Calculated properties

GeSb2Te4, two-dimensional structure
functional: rev-vdW-DF2
electron affinity: 4.31 eV

CoCrCl6, two-dimensional structure, uniaxial strain of +4% parallel to the shortest primitive vector
functional: DFT-PBEsol
electron affinity: 5.42 eV

InBiSTe2, two-dimensional structure
functional: HSE06@PBE
remark: doubtful
electron affinity: 5.27 eV

HfSSe, two-dimensional structure
functional: DFT (r2SCAN)
electron affinity: 5.08 eV

GaCl3, two-dimensional structure, constrained to the ScCl3 lattice
functional: revPBE
electron affinity: 4.32 eV

PbS, two-dimensional structure
functional: DFT (LDA)
electron affinity: 3.05 eV

InS, two-dimensional structure
functional: HSE06@PBE
electron affinity: 4.44 eV

Bi2ScSbSe2Te4, two-dimensional structure
functional: hybrid DFT (HSE06)
remark: doubtful
electron affinity: 4.47 eV